First-principles data

compound	space group	case	functional	remark	result
TaN	P-6m2	dissolved Os, rich limits set by the pure elements or spontaneous vacancies, ignoring other compounds	PBEsol on r2SCAN geometries	the same calculation in r2SCAN missed its lab check; may not be converged with the cell's size; this route is in doubt	equilibrium activation energy for diffusion by the N vacancy mechanism, relative to its most stable site (Ta-rich limit) 8.49 eV; Q (V_N mechanism, equilibrium, N-rich, from the most stable site) 16.49 eV
A-type La2O3	-	Fe replacing La, charge 0, spin 5/2, about C3v symmetry, nucleus: O with 5 La at 2.41 to 2.82 Å, 3.53 Å from the atom with the most spin, mean of 3 alike	HSE06	-	¹⁷O A-tensor eigenvalue of smallest magnitude 0.21 MHz; intermediate-magnitude principal value of the ¹⁷O hyperfine tensor 0.22 MHz; ¹⁷O A-tensor eigenvalue of largest magnitude -0.62 MHz; core-polarisation term of the isotropic ¹⁷O HFCC 0.06 MHz